## Hg<sub>3</sub>HfCl<sub>6</sub> [R-3, rhombohedral]
HSE06+D3 results
total magnetic moment per atom: 0.00 μB/atom

## SrAlSiH [P3m1, trigonal]
DFT (r2SCAN) results
d<sub>h</sub>: 8.1 pC/N
minimum principal converse piezoelectric coefficient d with the field along the polar axis: -0.4 pC/N
maximum shear-mode piezoelectric charge coefficient: 8.7 pC/N
k²_max (thickness-shear mode): 2.3 %

## BaCd<sub>2</sub>Pb<sub>2</sub> [I4/mmm, tetragonal]
DFT (r2SCAN) results
formation energy per atom: -0.42 eV per atom

## SrCrF6 [P-1]
r2SCAN+U results
calculated minimum direct band gap: 1.05 eV

## Li2MgSn [F-43m]
r2SCAN+rVV10 results
formation energy per atom: -0.40 eV per atom

## LiSrAs [Pnma, orthorhombic]
DFT (r2SCAN) results
m*<sub>DOS</sub>,e: 0.65 m_0
lightest principal electron mass: 0.23 m_0
effective electron mass m<sub>n</sub>* in the direction of largest mass: 1.32 m_0
vertical energy gap from the conduction band edge to the next band up: 0.50 eV
hole density-of-states effective mass: 0.57 m_0
smallest principal effective mass of holes: 0.29 m_0

## Cu<sub>8</sub>P<sub>4</sub>H [Pm-3m, cubic]
DFT (r2SCAN) results
mean atomic volume: 12.6 Å³/atom

## NdTiNbO6 [P212121]
r2SCAN, of the electrons alone, at long wavelengths results
refractive index n: 2.316
linear birefringence: 0.168

## AcTh<sub>2</sub> [I4/mmm, tetragonal]
isotropic Eliashberg theory in PBEsol results
superconducting transition temperature from isotropic Eliashberg theory: 5.9 K

## Na<sub>2</sub>HgSnS<sub>4</sub> [I-42m, tetragonal]
DFT (r2SCAN) results
formation energy per atom: -0.78 eV per atom

## Ni<sub>4</sub>PtGaAs [P4/mmm, tetragonal]
anisotropic Eliashberg theory in PBEsol results
T<sub>c</sub> (aniso. Eliashberg): 0.0 K

## LaSbO<sub>3</sub> [P2<sub>1</sub>/c, monoclinic]
DFT (r2SCAN) results
mean atomic volume: 18.6 Å³/atom

## SrDyAlO<sub>4</sub> [I4mm, tetragonal]
DFT (r2SCAN) results
mean atomic volume: 11.8 Å³/atom

## LaBi<sub>2</sub>TaO<sub>7</sub> [Imma, orthorhombic]
DD-r2SCANH with spin-orbit coupling results
DD-r²SCANH E<sub>g</sub>(min. direct) − E<sub>g</sub>(fundamental): 0.13 eV

## MgIn<sub>2</sub>Te<sub>4</sub> (magnesium indium telluride) [I-42m, tetragonal]
G₀W₀@r2SCAN (with r2SCAN's spin-orbit coupling added) results
calculated offset of the smallest direct gap above the band gap in G0W0 with SOC: 0.00 eV

## CsBeH<sub>3</sub> [Immm, orthorhombic]
G₀W₀@r2SCAN (with r2SCAN's spin-orbit coupling added) results
calculated direct QP gap (G₀W₀+SOC): 7.41 eV
calculated offset of the smallest direct gap above the band gap in G0W0 with SOC: 0.11 eV

## BaCd<sub>2</sub>As<sub>2</sub> [P-3m1, trigonal]
DFT (r2SCAN) results
lightest principal electron mass: 0.10 m_0
effective electron mass m<sub>n</sub>* in the direction of largest mass: 0.59 m_0
m*<sub>DOS</sub>,e: 0.22 m_0
vertical energy gap from the conduction band edge to the next band up: 0.03 eV
minimum CB to CB+1 separation ΔE<sub>min</sub> around the CBM: 0.01 eV
smallest principal effective mass of holes: 0.10 m_0

## LiTl<sub>2</sub>ScCl<sub>6</sub> [R-3, rhombohedral]
DFT (r2SCAN) results
total magnetic moment per atom: 0.00 μB/atom

## rock-salt lead polonide
DFT (r2SCAN) results
clamped-ion dielectric permittivity ε(∞): 35.01

## Na2Li2HfTe4 [C2/m]
DFT (r2SCAN) results
clamped-ion dielectric permittivity ε(∞): 7.32
min. optical phonon freq.: 51 cm⁻¹
highest phonon frequency at Γ with the non-analytical term correction: 373 cm⁻¹
greatest of the three principal refractive indices: 3.07
largest principal component of the Born dynamical charge on hafnium: 8.35 e

## GdFeH<sub>6</sub> [R-3m, rhombohedral]
DFT (r2SCAN) results
mean atomic volume: 7.7 Å³/atom

## Tc<sub>3</sub>O<sub>8</sub>F<sub>5</sub> [P-1, triclinic]
hybrid DFT (HSE06) results
calculated band gap E<sub>g</sub>: 3.52 eV

## Rb<sub>2</sub>LiVO<sub>4</sub> [Cmc2<sub>1</sub>, orthorhombic]
at 0 K, r2SCAN results
largest linear electro-optic coefficient at constant strain: 2.98 pm/V
largest clamped electro-optic figure of merit n³r/ε with ε along the field: 1.85 pm/V
maximum clamped electro-optic figure of merit n³r: 13.9 pm/V

## Na<sub>2</sub>O<sub>2</sub> (sodium peroxide) [P-62m, hexagonal]
GW (G₀W₀@r2SCAN) results
calculated band gap E<sub>g</sub>: 5.90 eV